Task: estimate the DFT-r2SCAN result for HfTa$_4$W$_5$ intermetallic (space group P4/mmm, tetragonal) ([100]–[001] shear strain: +3.6%).
Answer: DOS within ~0.2 eV of E$_F$ 0.879 states/eV per atom, ΔE vs. the undeformed cell 4.972 meV/atom and shearing stress 2.579 GPa

Task: estimate the rev-vdW-DF2 result for Ga5Al3TeSe7 (space group P3m1).
Answer: ΔE$_f$ -0.59 eV/atom